1. SiOCH model surface of methylated a-SiO2 (2.8 Si-CH3/nm², 1.4 OH/nm²), reaction nPrCOOH → C4H7O2* + H* (by O-H scission, opening one of the surface's Si-O bonds; nPrCOOH = butanoic acid), surface cell area 1.45 nm²: r²SCAN+rVV10 (remark: one patch of a glass that a learned potential made; the slab may have a lower form) dTS(H–O) of the bond formed in the reaction 1.24 Å, dTS(O–Si) of the bond formed in the reaction 1.86 Å, dTS(O–H) of the bond cleaved in the reaction 1.17 Å, dTS(O–Si) of the bond cleaved in the reaction 1.86 Å, lower bound on ν_imag of the transition state 864 1/cm